{"compound": "ordered Sc1.5In0.5TiZnN", "space_group": "Fmmm", "method": "PET-OMat-S (machine-learned potential)", "remark": "doubtful: the cell and its end members may not have kept one structure", "formation energy referenced to the P4/mmm phases of Sc2TiZnN and In2TiZnN [meV per atom]": -9.488}
{"compound": "ZnTiInScN", "space_group": "Pmmm", "method": "RPA@r2SCAN", "formation energy referenced to the P4/mmm phases of Sc2TiZnN and In2TiZnN [meV per atom]": -52.84}